Calculations on the reaction Ge-Se + HBr → Ge-Br + H-Se of one molecule with one Ge-Se bond in GeSe₂ in non-crystalline form (attack at the Ge of one GeSe4 unit, 2.36 Å bond taken as typical, leaving Se shared by 2 Ge with a bridging angle of 102°) with r2SCAN+rVV10 (remark: this method missed its lab check on reaction energies; a learned potential made the glass) yield a Gibbs free energy of reaction at 25 °C with each gas at 1 bar of 0.82 eV, a Gibbs free energy of reaction at 400 °C with each gas at 1 bar of 1.36 eV and a Gibbs free energy of reaction at 900 °C with each gas at 1 bar of 2.05 eV.

Calculations on an O atom (bonded to 4 In; 2.58 Å from the defect) at an O vacancy holding two H (charge 0; as two H on metals; the missing O was bonded to 4 In; nearest metals In at 1.9 Å, In at 2.1 Å, In at 2.4 Å, In at 2.6 Å and In at 3.4 Å) in a-In-Zn-O (cation ratio In:Zn = 2:1) with HSE06 on r2SCAN geometries (remark: such values missed their lab check; a learned potential made the glass) yield a ¹⁷O quadrupolar coupling constant C_Q of 1.92 MHz.

Calculations on C on O's site next to interstitial H in β-Ga2O3 (space group C2/m) (on the O site with 3 Ga neighbours at a mean 1.91 Å, net spin 0 μB at charge +3 and 1 μB at charge +2, in a metastable form at charge +3) with HISS + one-dimensional multiphonon theory with HSE06 coupling (remark: it has rearranged away from the named sites; one charge is never the lowest (negative U); from an extrapolated curve; other routes probably dominate; such values missed their lab check badly, and real capture can be far faster) yield an electron capture cross section by direct multiphonon emission at 300 K for the defect in charge state +3 of 7.6e-18 cm².

Calculations on a slab model of the orthorhombic Pca21 ZrO₂ (101) surface (free-standing, 8 cation layers) (polarization along c, HF adsorbed on both sides, 1 per side per 37 Å² surface cell) with r2SCAN+rVV10 (remark: not checked against measurements; includes the effect of the field from its faces' net charge; it may have no barrier to the lower form; only metastable) yield a surface excess energy per unit area relative to the parent crystal and gaseous HF at 0 K, averaged over both sides of 0.909 J/m2, an E − E_ref (ref.: bulk monoclinic P21/c with isolated HF at 0 K) of 297.8 meV per cation and a ΔE above the lowest-energy configuration found for the same film of 43 meV per cation.

With LDA on r2SCAN+rVV10 geometries, we obtain for a wurtzite Al₀.₆₇Sc₀.₃₃N(0001) capacitor with short-circuited Mo(110) electrodes (8 cation planes thick, ordered alloy with zigzag chains of the rarer cation, at -1% biaxial strain, bcc Mo strained to fit the film, abrupt single-domain model) (remark: not checked against measurements; the electrode is strained by up to 5.3%) an out-of-plane electric field Ez inside the film (negative if antiparallel to P) of -0.6 MV/cm.

With HSE06 ΔSCF on r2SCAN+rVV10 geometries, we obtain for a surface Ti atom (bonded to 6 O; 1.4 Å below the adsorbate-free surface's top heavy atom) beside intact adsorbed HfI4 on hydroxylated anatase TiO₂(001) surface (4.7 terminal OH/nm²) (surface coverage 0.78 nm⁻²) (remark: its lab check passed, but had no case like this; the real surface's full reconstruction is left out; less sure, as electrons probably drifted into a level that the hole pulls down; less sure for a transition metal in a compound) a XPS chemical shift of Ti 2p3/2 from the substrate component of -0.63 eV.

With PBEsol on HSE06 geometries, we obtain for Fe on Ga's site next to Sn on Ga's site in wurtzite GaN (space group P63mc) (charge +1, spin 5/2, about Cs symmetry, nucleus: Ga with 4 N at 1.94 to 1.95 Å, 3.17 Å from the atom with the most spin, mean of 2 alike) (remark: the isotropic part lacks core polarization) a ⁶⁹Ga isotropic hyperfine coupling of 8.94 MHz and a b(⁶⁹Ga) (axial hf term, A∥ = a + 2b) of 1.24 MHz.

Calculations on an O atom (neighbours Zn at 1.95 Å (which has 4 O), Zn at 2.12 Å (4 O), In at 2.19 Å (5 O), In at 2.35 Å (6 O); 2.2 Å from the defect) at an O vacancy (charge +2; the missing O was bonded to 1 In and 4 Zn; nearest metals Zn at 2.0 Å, Zn at 2.1 Å, Zn at 2.3 Å, In at 2.4 Å and Zn at 3.0 Å) in a-In-Zn-O (cation ratio In:Zn = 1:3) with DFT (r2SCAN) (remark: such values missed their lab check; a learned potential made the glass; includes a lasting rearrangement of the glass) yield a ¹⁷O quadrupolar coupling constant C_Q of 2.67 MHz and an EFG asymmetry parameter η of 0.59.

Calculations on polar orthorhombic (Pca21) Hf0.5Zr0.5O2 with Ba on 6.25% of the cation sites and compensating vacancies on 3.12% of the O sites (clamped to the polar phase's (001) plane at -2% biaxial strain, in its own lowest orientation, one quasi-random Hf15Zr15Ba2O62 cell) with r2SCAN+rVV10 yield a Ba effective coordination number of 6.7, a mean bond length at Ba sites of 2.612 Å, a Hf effective coordination number of 6.6, a mean bond length at Hf sites of 2.125 Å, a Zr effective coordination number of 6.4 and a mean bond length at Zr sites of 2.137 Å.

With LAK with a full core hole on r2SCAN geometries, we obtain for an O atom (of a hydroxyl; neighbours Ga at 1.87 Å (which has 4 O), Ga at 1.88 Å (4 O); H at 1.014 Å; 1.01 Å from the defect) at interstitial H (charge +1; as a hydroxyl; nearest metals Ga at 2.3 Å, Ga at 2.4 Å, Ga at 2.7 Å, Ga at 2.8 Å and In at 2.9 Å) in a-In-Ga-O (cation ratio In:Ga = 1:1) (broadened by 1 eV, energy scale aligned to the experimental peak of ZnO) (remark: not checked against measurements; a learned potential made the glass) a cross-section at the top of the only O K-edge NEXAFS peak of 1.76 Mb.

With PBEsol on HSE06 geometries, we obtain for the Ga-C pair (GaAl–CN) in wurtzite AlN (charge +1, spin 1, about C1 symmetry, nucleus: Al with 3 N at 1.85 to 1.89 Å and 1 C at 1.98 Å, 1.98 Å from the atom with the most spin) a quadrupole coupling constant CQ(²⁷Al) of -3.92 MHz and a ∫(ρ↑ − ρ↓) dV over the atom's Voronoi cell of 0.018 electrons.

Calculations on the H-P pair (Hᵢ–P_{Si}) in low quartz (SiO₂) (total magnetic moment 1 μB for q = -1 and 0 μB for q = -2, metastable configuration at q = -2) with DD-r2SCAN (remark: one charge is never the lowest (negative U); a lower electronic state was found; the pair isn't bound at some charges; one vibration describes it poorly; such values missed their lab check) yield a Huang–Rhys S of the final charge state -1 after a vertical transition at the geometry of charge state -2 of 67, an effective phonon energy at charge -1, -1/-2 configuration coordinate of 39 meV, a Huang–Rhys S of the final charge state -2 after a vertical transition at the geometry of charge state -1 of 100, an effective phonon energy at charge -2, -1/-2 configuration coordinate of 21 meV and a PL FWHM (0 K, hole capture, initial charge -2) of 0.61 eV.

With ωB97M-V//ωB97X-D3(BJ), we obtain for the vapor-phase conversion of TiH(CH₃)Cl₂ and SiH₄ into TiH₂(CH₃)Cl and SiH₃Cl by exchange of ligands (remark: not checked against measurements; the saddle lies below the separated products) a ΔH‡ (298 K, singlet path, vs. separated reactants) of 98.7 kJ/mol.

With HSE06 on r2SCAN geometries, we obtain for an In atom (bonded to 6 O; 2.82 Å from the defect) at interstitial H (charge -1; as a hydroxyl; nearest metals Zn at 2.6 Å, Zn at 2.6 Å, In at 2.6 Å, In at 2.8 Å and In at 2.8 Å) in amorphous In-Ga-Zn-O (In:Ga:Zn = 2:1:3) (remark: such values missed their lab check, which had only other elements; a learned potential made the glass; it may ionize in a larger cell; metals trap two of the electrons, and in HSE06 such forms are almost never as stable as charge +1; includes a lasting rearrangement of the glass) a quadrupole coupling constant C_Q of ¹¹⁵In of 219 MHz.

Calculations on F on O's site next to N on O's site in θ-Al2O3 (space group C2/m) (charge +1, spin 1/2, on the O site with 3 Al at a mean 1.83 Å and the O site with 3 Al at a mean 1.79 Å, about C1 symmetry, nucleus: Al with 3 O at 1.75 to 1.79 Å and 1 N at 1.83 Å, 1.83 Å from the atom with the most spin) with PBEsol on HSE06 geometries (remark: the isotropic part lacks core polarization) yield an isotropic hyperfine parameter a for ²⁷Al of -29.0 MHz and a ²⁷Al dipolar hyperfine coupling b (A∥ = a_iso + 2b) of -0.86 MHz.

With PW6B95-D3(BJ)//ωB97X-D3(BJ), we obtain for the gas-phase ligand exchange TiHF3 + SiH4 → TiH2F2 + SiH3F (remark: not checked against measurements; the saddle lies below the separated products) a ΔH‡ (298 K, singlet path, vs. separated reactants) of 81.1 kJ/mol.

Calculations on a C atom (bonded to 4 Si at 1.78 to 1.87 Å; 2.7 Å from the defect's centre; 1.6 Å into the 4H-SiC from the interface at the Si face (0001) of 4H-SiC) at interstitial H (charge +1; 1.1 Å into the amorphous SiO2 from the interface at the Si face (0001) of 4H-SiC) in a stack of nitrided SiO2 on the polar faces of 4H-SiC with PBEsol ΔSCF on HSE06 geometries (remark: atoms' shifts narrowly missed their lab check; one small model of the interface) yield a C 1s core-level shift relative to the same atom in the defect-free structure of 1.48 eV, a C 1s binding-energy shift excluding final-state screening, vs. the same atom with no defect of 1.59 eV and a screening part of the defect-induced C 1s core-level shift (same atom, with vs. without the defect) of -0.11 eV.

Calculations on one CH4 molecule in GeS₂ in non-crystalline form (most stable site in a single supercell, center 3.81 Å from the nearest unperturbed host atom, shortest guest–host distance d(H–S) = 3.12 Å) with r2SCAN on r2SCAN+rVV10 geometries (remark: not checked against measurements; a learned potential made the glass) yield an incorporation energy relative to the isolated gas species (negative if bound) of -0.12 eV.

Calculations on a substitutional Ag dopant (AgC) in diamond (C) (charge -1, spin 1, about C3v symmetry, nucleus: Ag with 12 C at 1.89 to 2.57 Å, part of the defect and with the most spin) with PBEsol on HSE06 geometries yield a ∫(ρ↑ − ρ↓) dV over the atom's Voronoi cell of 0.395 electrons.

Calculations on the gas-phase protolysis Pt(CH3)2(NH2)Cp + NH3 → Pt(CH3)(NH2)2Cp + CH4 with PW6B95-D3(BJ)//ωB97X-D3(BJ) (remark: the same calculation in ωB97M-V missed its lab check on activation energies) yield a ΔH‡ (298 K, singlet path, vs. separated reactants) of 175.3 kJ/mol.

With r2SCAN+rVV10//rev-vdW-DF2, we obtain for the dissociation of adsorbed SiH₂Cl₂ into adsorbed SiHCl₂ and adsorbed H on the Si-terminated (011) surface of MnP-type RhSi (b < a < c setting) precovered with 8.8 Cl per nm² (A = 1.58 nm²) (remark: not checked against measurements; the layer rearranges into a higher form than its reference, and a lower one may exist; an adsorbed state may be short-lived) a ΔrE for separately adsorbed species of -0.50 eV.

Calculations on CH₃CHI on the (111) face of iridium precovered by N,N′-dimethylacetamidinate at 2.5 per nm² (1.61 nm² cell, Me-amd: N,N'-dimethylacetamidinate) with rev-vdW-DF2 yield a shortest C–Ir bond length between adsorbate and surface of 2.03 Å, a shortest I–Ir bond length between adsorbate and surface of 2.71 Å, a length of the C–H bond in the adsorbed state of 1.10 Å, a length of the C–C bond in the adsorbed state of 1.51 Å and a length of the C–I bond in the adsorbed state of 2.32 Å.

Calculations on the substitutional Mn-F pair (both on Cu sites) in cubic Cu (space group Fm3̄m) (supercell with 108 lattice sites) with DFT (r2SCAN) yield a Mn–F separation in the most stable configuration found of 2.01 Å.

Calculations on a surface Ge atom (bonded to 2 Cl, Si and Ge; 2.1 Å below the adsorbate-free surface's top heavy atom) beside intact adsorbed O2 on Si0.5Ge0.5(100)-(2×1), with one Cl on each dimer atom (coverage 0.82 per nm²) with r2SCAN+rVV10 (remark: one random arrangement of the alloy; at best metastable, as a reacted form is lower; a bond of the surface opens) yield a Ge-Cl bond length (min) of 2.13 Å, a largest bond length d(Ge–Cl) of 2.58 Å, a bonded Ge–Si distance of 2.41 Å and a germanium–germanium bond length of 2.43 Å.